[DFT-r2SCAN] TaWN (space group No. 156), (11-20) face, 6.1 Å film: ⟨dNN⟩ = 2.020 Å, geometric slab thickness excluding atomic radii = 4.659 Å, shortest interatomic distance d_min = 1.942 Å
[DFT-r2SCAN] TaNiSi (space group No. 189), (10-10) face, 10.6 Å film: ⟨dNN⟩ = 2.398 Å, geometric slab thickness excluding atomic radii = 9.420 Å, shortest interatomic distance d_min = 2.299 Å
[DFT-r2SCAN] ScPdAg (space group Cmcm), (001) surface, 10.7 Å film: ⟨dNN⟩ = 2.766 Å, geometric slab thickness excluding atomic radii = 8.774 Å, shortest interatomic distance d_min = 2.709 Å
[DFT-r2SCAN] ScHfIrCo (space group No. 216), (110) face, 6.7 Å film: ⟨dNN⟩ = 2.691 Å, geometric slab thickness excluding atomic radii = 4.754 Å, shortest interatomic distance d_min = 2.613 Å